Calculated properties

Formula & Space group & System & Method & Remark & Result \\
\hline
Cu$_3$NbSeS$_3$ & R3m, no. 160 & (11$\bar{2}$0) surface, terminated by half a layer of Cu$_2$S$_2$ over CuNbSeS & r2SCAN & - & computed surface band gap 1.52 eV \\
Ru2Al3 & I4/mmm & (101) surface, ending in Ru over Al & r2SCAN & - & tensile surface stress τ averaged over in-plane directions 1.9 N/m \\
ordered In$_{0.75}$Al$_{0.25}$P & P$\bar{4}$3m, no. 215 & $\mathrm{C_{P}}$ center & HSE06 & - & (0/1-) CTL above the VBM 0.08 eV; (0/1-) CTL below the CBM 1.92 eV \\
ordered Hf$_{0.5}$Zr$_{0.5}$O$_2$ & Pc, no. 7 & nearest-neighbor $\mathrm{Ga_{Hf}}$–$\mathrm{Si_{Hf}}$ pair, an ordered alloy & PBE0 & - & (0/1-) CTL above the VBM 1.52 eV \\
Sr3Si0.75Ge0.25O & Pnma & random alloy & r2SCAN+rVV10 & - & formation energy -1.56 eV atom⁻¹ \\
GaPoBr & P21/c & Mg on Ga's site & r2SCAN+rVV10 with HSE06 band edges & further charges may be stable & no. of unpaired electrons for defect charge 0 1; no. of unpaired electrons for defect charge -1 0.00 \\
Rh$_2$CuGe & Fm$\bar{3}$m, no. 225 & (100) surface, terminated by half a layer of Rh over CuGe & r2SCAN & - & work function Φ 4.10 eV \\
ordered Ga$_{0.75}$Al$_{0.25}$N & Cm, no. 8 & (10$\bar{1}$) surface, terminated by GaAlN$_2$ over Ga$_2$N$_2$, from the bulk band edges & HSE06 & - & ionization potential (IP) 6.46 eV \\